Nb5B6 [No. 65] was studied in r2SCAN+rVV10, where its magnetization M equals 0.0 Bohr magnetons per atom.
Within r2SCAN+rVV10, ZnGeTeO6 [P312] is found to have a magnetization M of 0.0 Bohr magnetons per atom.
Within r2SCAN, Nd63Hf [Fm-3m] (remark: 4f moments left out) is found to have a magnetization M of 0.0 Bohr magnetons per atom.
Ba5Gd8Co4O21 [I4/m] was studied in r2SCAN+U, where its magnetization M equals 0.0 Bohr magnetons per atom.
Within r2SCAN, ReFeSi [No. 6] (remark: the magnetic order is undecided) is found to have a magnetization M of 0.3 Bohr magnetons per atom.
Mg6Ni [Cmcm] was studied in r2SCAN, where its magnetization M equals 0.0 Bohr magnetons per atom.
Within r2SCAN+rVV10, PbS3 [No. 11] is found to have a magnetization M of 0.0 Bohr magnetons per atom.
Within r2SCAN, Mg2ScSbO6 [No. 146] is found to have a magnetization M of 0.0 Bohr magnetons per atom.
Within r2SCAN+rVV10, CuTlAs [P4/nmm] is found to have a magnetization M of 0.0 Bohr magnetons per atom.
Within r2SCAN, Hf2Nb2C3 [No. 12] is found to have a magnetization M of 0.0 Bohr magnetons per atom.
Within r2SCAN, SrMg4Pd [No. 63] is found to have a magnetization M of 0.0 Bohr magnetons per atom.
Within PBEsol, L12 NdPt3 (remark: 4f moments left out) is found to have a magnetization M of 0.0 Bohr magnetons per atom.
Ag2InGaSe4 [I-4] was studied in HSE06+D3, where its magnetization M equals 0.0 Bohr magnetons per atom.
ordered Hg0.4Cd0.4Zn0.2Te [No. 119] was studied in HSE06+D3, where its magnetization M equals 0.0 Bohr magnetons per atom.
Mn3Ge5 [No. 118] was studied in r2SCAN, where its magnetization M equals 0.0 Bohr magnetons per atom.
Within r2SCAN+rVV10, Hg2In2S [No. 166] is found to have a magnetization M of 0.0 Bohr magnetons per atom.
Within HSEsol, Ag16Ga8Al8OSe31 [P1] is found to have a magnetization M of 0.0 Bohr magnetons per atom.
Within r2SCAN, Bi2MgMnO6 [No. 146] is found to have a magnetization M of 0.0 Bohr magnetons per atom.
Within r2SCAN+rVV10, Tl2TeS4 [No. 12] is found to have a magnetization M of 0.0 Bohr magnetons per atom.
Within r2SCAN+rVV10, BaHCl3 [No. 11] is found to have a magnetization M of 0.0 Bohr magnetons per atom.
Within r2SCAN+rVV10, Bi8Se3 [No. 166] is found to have a magnetization M of 0.0 Bohr magnetons per atom.
Ca3InSn3 [No. 2] was studied in r2SCAN+rVV10, where its magnetization M equals 0.0 Bohr magnetons per atom.
Within r2SCANh, In3AlN4 [Cm] is found to have a magnetization M of 0.0 Bohr magnetons per atom.
ScVO4 [No. 2] was studied in r2SCAN+U, where its magnetization M equals 0.0 Bohr magnetons per atom.
Within r2SCAN+rVV10, 12R-PbI2 [R-3m] is found to have a magnetization M of 0.0 Bohr magnetons per atom.
Within r2SCAN+U, ordered inverse spinel Mn2TiO4 is found to have a magnetization M of 0.0 Bohr magnetons per atom. In experiments on Mn2TiO4 (spinel, Fd-3m), the saturation moment per atom is 0.071 μB (4.2 K, saturation).
CoAl5 [No. 140] was studied in r2SCAN, where its magnetization M equals 0.0 Bohr magnetons per atom.
TiV2O4 [No. 227] was studied in HSE06, where its magnetization M equals 0.0 Bohr magnetons per atom.
Within r2SCAN, Pd4Au3Ga [No. 139] is found to have a magnetization M of 0.0 Bohr magnetons per atom.
Within r2SCAN, Ti6Nb17MoO36 [No. 1] (remark: the magnetic order is undecided) is found to have a magnetization M of 0.0 Bohr magnetons per atom.
rutile ZnF2 [No. 136] was studied in r2SCAN+rVV10, where its magnetization M equals 0.0 Bohr magnetons per atom.
Within r2SCANh, Ag8Al7BO16 [No. 1] is found to have a magnetization M of 0.0 Bohr magnetons per atom.